Calculations on orthorhombic VTi<sub>2</sub>WO<sub>8</sub> [Cmm2] with WC yield a net spin moment of 0.2 μB/atom.